Sc3ZrIn (space group C2/m) | r²SCAN | avg. Bader charge (Sc): 1.02 e | avg. Bader charge (Zr): -1.16 e | avg. Bader charge (In): -1.82 e
Cs2NbSCl5 (space group I4mm) | r2SCAN+rVV10 shifted to the HSE06 gap | static refractive index n(0): 1.96 | high-frequency dielectric constant: 3.83 | real refractive index (589 nm): 2.04 | Δn (long-wavelength limit): 0.180 | birefringence (λ = 589 nm): 0.239 | constringence: 13
Cu2Te2Se (space group P-1) | r²SCAN | N(E_F): 0.22 per eV per atom
MgNiRh4Al2 (space group P4/mmm) | r²SCAN | reflectance (λ = 450 nm): 56 % | reflectance (λ = 550 nm): 58 % | reflectance (λ = 633 nm): 60 % | reflectance (λ = 650 nm): 60 %
Y6VO12 (space group R-3) | r²SCAN | atomic volume: 13.1 Å³ per atom
Ti2Mn2C3 (space group C2/m) | r²SCAN | formation enthalpy: -0.54 eV/atom
Nb2FeGe2 (space group C2/m) | HSE06 | calculated VBM–CBM gap: 0.00 eV
BaLaF5 (space group P4/mmm) | r2SCAN shifted to the HSE06 gap | ordinary index n_o at 589 nm (E ⊥ c): 1.59 | refractive index n_c at 589 nm: 1.57
Ba5Al2Sn5 (space group C2/m) | r²SCAN | occupation n_5p per Ba atom: 6.0 | band center ε_5p − E_F of occupied Ba states: -13.92 eV | occupation n_3p per Al atom: 2.4 | band center ε_3p − E_F of occupied Al states: -2.70 eV | occupation n_5s per Sn atom: 1.6 | band center ε_5s − E_F of occupied Sn states: -6.83 eV
CaLa2Mg6 (space group P6/mmm) | r²SCAN | average Bader volume of Ca: 18.0 Å3 | average Bader volume of La: 32.1 Å3 | average Bader volume of Mg: 28.3 Å3
TbRu3B2 (space group P6/mmm) | r²SCAN | bulk elastic modulus: 237 GPa
Ba2AlGeP (space group P2_1/m) | r2SCAN+rVV10 | occupation n_5p per Ba atom: 6.0 | Ba 5p-band center vs. VBM (occupied states): -13.37 eV | occupation n_3p per Al atom: 2.1 | occupation n_4s per Ge atom: 1.5 | Ge 4s-band center vs. VBM (occupied states): -7.62 eV | occupation n_4p per Ge atom: 3.7
MgGa2Al3 (space group C2/m) | r²SCAN | bulk resistivity times mean free path along the axis where the product is largest: 9.13 ×10⁻¹⁶ Ω m²
HgC12N6H8Br2 (space group P-1) | r2SCAN+rVV10 | elastic modulus c24: 1.9 GPa | elastic modulus c25: -0.4 GPa | elastic modulus c26: -0.4 GPa | elastic modulus c34: 2.0 GPa | elastic modulus c35: -0.5 GPa | elastic modulus c36: -1.9 GPa
AgSb2Te4 (space group R-3m) | r2SCAN+rVV10 | formation enthalpy: -0.11 eV/atom
Pt5AgP (space group P4/mmm) | r²SCAN | Pt 5d projected DOS at the Fermi level (states/eV per Pt atom): 0.73 | Ag 4d projected DOS at the Fermi level (states/eV per Ag atom): 0.26 | P 3p projected DOS at the Fermi level (states/eV per P atom): 0.37